DFT results

crystal & symmetry & system & measured & functional & result \\
\hline
InGa2NSb2 & Cm & - & - & DFT (PBEsol) & density of states within about 0.2 eV of the Fermi energy 0.163 states/eV per atom; Voigt–Reuss–Hill shear modulus 28.56 GPa; Young's modulus (Voigt–Reuss–Hill average) 74.62 GPa; Poisson's ratio (Hill) 0.306; longitudinal sound velocity v_l (polycrystalline) 4.077 km s⁻¹; v_t (polycrystal) 2.154 km s⁻¹ \\
sodium indium gallium hydride (Na2InGaH4) & Amm2 & - & - & DFT (PBEsol) & effective mass of electrons 0.12 mₑ \\
VGeP & I4mm & - & - & SCAN & volume per atom 13.2 Å³/atom \\
Ba4PtP & P2/m & +1% biaxial strain in the (010) plane, other dimensions held & - & DFT-LDA & density of states within about 0.2 eV of the Fermi energy 0.702 states/eV per atom \\
RuPt5 intermetallic & Cmmm & same cell size and shape as RuIr5 & - & DFT (r2SCAN) & lowest optical-branch frequency at the BZ center (negative for an imaginary mode) 118.4 1/cm \\
Ge3SSe5 & P3m1 & - & - & DFT-LDA & volume per atom 21.2 Å³/atom \\
SrSi2 & P4332 & - & bulk modulus 50.3 GPa (SrSi2 type) & DFT (r2SCAN) & K_0 64 GPa \\
Ti6Zr2HfCN2 & Cm & - & - & hybrid DFT (HSE06) & volume per atom 15.2 Å³/atom \\
Zr2TaRu6Al3 intermetallic & Cmmm & same cell size and shape as Zr2TaRu6In3 & - & rev-vdW-DF2 & density of states within about 0.4 eV of the Fermi energy 0.512 states/eV per atom \\
Zr4GaO2S & P-6m2 & on the lattice of Zr4GaN2S & - & hybrid DFT (HSE06) & calculated E_g 0.00 eV \\
CaZn2GaAl intermetallic & I-4m2 & - & - & DFT (PBEsol) & density of states within about 0.2 eV of the Fermi energy 0.342 states/eV per atom; isotropically averaged Drude plasma energy 6.359 eV; ω_p (basal plane) 6.671 eV; intraband plasma frequency ω_p (E ∥ c) 5.682 eV; mean ρ_0 × λ over crystal directions 11.30 10⁻¹⁶ Ω m²; in-plane ρ_0 × λ (⊥ c) 10.68 10⁻¹⁶ Ω m² \\
Ti2RuAl5 intermetallic & Cmmm & - & - & DFT (PBEsol) & elastic Debye temperature θ_D 547.5 K \\
TiWS2Se2 & P3m1 & - & - & HSE06+D3(BJ) & volume per atom 18.5 Å³/atom \\
TaFeRh2 intermetallic & P4/mmm & - & - & BEEF-vdW & total magnetic moment per atom 0.64 μB/atom \\
LaTiAu2Ga intermetallic & I-4m2 & - & - & DFT (r2SCAN) & E_form -0.63 eV per atom \\
MgCd4Se2Te3 & R3m & at 2 GPa & - & DFT (PBEsol) & lowest optical-branch frequency at the BZ center (negative for an imaginary mode) 18.73 1/cm \\